{"formula": "BaAlCuTe2Se", "sg": "Cmc21", "xc": "PET-OMat-S (machine-learned potential)", "remark": "without LO-TO splitting", "highest zone-center phonon [cm⁻¹]": 261}
{"formula": "MoFeGa", "sg": "I4mm", "xc": "HSEsol", "remark": "doubtful; without LO-TO splitting", "highest zone-center phonon [cm⁻¹]": 299}
{"formula": "trigonal Ta2VSiC4", "sg": "No. 156", "xc": "PET-OMAD-S (machine-learned potential)", "remark": "without LO-TO splitting", "highest zone-center phonon [cm⁻¹]": 721}
{"formula": "monoclinic Nb2TaSiGe5", "sg": "No. 5", "xc": "DFT (PBEsol)", "remark": "without LO-TO splitting", "highest zone-center phonon [cm⁻¹]": 353}